According to scalar-relativistic r2SCAN, the Br–Sn pair (neutral atoms, isolated) (lowest electronic state found, positive if the Sn end is positive) has a dipole moment function μ(R) at R = 1.3 Å of -2.69 D, a dipole moment function μ(R) at R = 1.4 Å of -2.71 D, a dipole moment function μ(R) at R = 1.5 Å of -2.62 D, a dipole moment function μ(R) at R = 1.6 Å of -2.43 D, a dipole moment function μ(R) at R = 1.8 Å of -1.73 D and a dipole moment function μ(R) at R = 2 Å of -0.76 D.
According to PBE0-D3(BJ), gaseous Ru(EtCp)2 has a molecular dipole moment of 0.52 D, a HOMO level of -5.86 eV, a calculated HOMO–LUMO gap of 5.69 eV, a zero-point vibrational correction of 742.2 kJ mol⁻¹, an entropy at 298 K and standard pressure of 488 J/(mol K) and a harmonic ν̃ of the most intense IR band of 3128 1/cm.
At the ωB97M-V without VV10//ωB97X-D3(BJ) level, gaseous Sb(CF3) (name: (trifluoromethyl)antimony) shows an electric dipole moment of 2.42 D.
According to ωB97M-V without VV10//ωB97X-D3(BJ), gaseous MgHCl (name: chlorohydridomagnesium) has an electric dipole moment of 1.54 D.
At the PBE0-D3(BJ) level, gaseous Cr(acac)3 (acac: acetylacetonato) shows a molecular dipole moment of 0.08 D, a HOMO level of -6.20 eV, a calculated HOMO–LUMO gap of 4.69 eV, a zero-point vibrational correction of 895.6 kJ mol⁻¹, an entropy at 298 K and standard pressure of 705 J/(mol K) and a harmonic ν̃ of the most intense IR band of 1648 1/cm.
At the ωB97X-D3(BJ) level, gaseous MoO2BrF shows an electric dipole moment of 1.12 D.
According to PBE0-D3(BJ), gaseous YBr has a molecular dipole moment of 2.97 D, a HOMO level of -4.81 eV, a calculated HOMO–LUMO gap of 2.83 eV, a zero-point vibrational correction of 1.6 kJ mol⁻¹, an entropy at 298 K and standard pressure of 255 J/(mol K) and a harmonic ν̃ of the most intense IR band of 264 1/cm.
At the PBE0-D3(BJ) level, gaseous Zn(acac)2(AsH3) (acac: acetylacetonato) shows a molecular dipole moment of 0.38 D, a HOMO level of -6.69 eV, a calculated HOMO–LUMO gap of 5.38 eV, a zero-point vibrational correction of 652.7 kJ mol⁻¹, an entropy at 298 K and standard pressure of 670 J/(mol K) and a harmonic ν̃ of the most intense IR band of 1644 1/cm.
At the ωB97M-V without VV10//ωB97X-D3(BJ) level, gaseous SH(NEt2) (name: (diethylamido)hydridosulfur) shows an electric dipole moment of 1.64 D.
According to PBE0-D3(BJ), gaseous Sr(thd)2 (thd: 2,2,6,6-tetramethyl-3,5-heptanedionato) has a molecular dipole moment of 0.01 D, a HOMO level of -6.31 eV, a calculated HOMO–LUMO gap of 5.24 eV, a zero-point vibrational correction of 1477.6 kJ mol⁻¹, an entropy at 298 K and standard pressure of 845 J/(mol K) and a harmonic ν̃ of the most intense IR band of 1635 1/cm.
According to ωB97X-D3(BJ), gaseous MoHF5 has an electric dipole moment of 0.94 D.
At the ωB97M-V without VV10//ωB97X-D3(BJ) level, gaseous Bi(SH)2 (name: bis(sulfanyl)bismuth) shows an electric dipole moment of 1.68 D.
According to PBE0-D3(BJ), gaseous CH3CCC(CH3)O has a μ of 3.87 D, a HOMO energy of -7.55 eV, a calculated HOMO-LUMO gap of 6.15 eV, a vibrational energy at 0 K of 246.3 kJ mol⁻¹ and an entropy S°(T) at T = 298 K of 354 J/(mol K).
At the PBE0-D3(BJ) level, gaseous GeMe(NH2)3 shows a molecular dipole moment of 1.16 D, a HOMO level of -6.80 eV, a calculated HOMO–LUMO gap of 6.35 eV, a zero-point vibrational correction of 301.5 kJ mol⁻¹, an entropy at 298 K and standard pressure of 379 J/(mol K) and a harmonic ν̃ of the most intense IR band of 528 1/cm.
According to PBE0-D3(BJ), gaseous LaCl2Br has a molecular dipole moment of 1.56 D, a HOMO level of -8.40 eV, a calculated HOMO–LUMO gap of 5.78 eV, a zero-point vibrational correction of 6.0 kJ mol⁻¹, an entropy at 298 K and standard pressure of 371 J/(mol K) and a harmonic ν̃ of the most intense IR band of 327 1/cm.
At the ωB97M-V without VV10//ωB97X-D3(BJ) level, gaseous SiH3(NH2) (name: aminosilane) shows an electric dipole moment of 1.26 D.